First-principles data

r²SCAN run on Pd2AuGaO5 (P2/m) finished: formation energy per atom = -0.77 eV per atom
r²SCAN run on LiV3Rh4Sb3Te (P-43m) finished: formation energy per atom = -0.49 eV per atom
r²SCAN run on cubic ThPt3 (Pm-3m) finished: formation energy per atom = -1.12 eV per atom
r²SCAN run on tetragonal NiMnTi2N4 (P4/mmm) finished: formation energy per atom = -1.07 eV per atom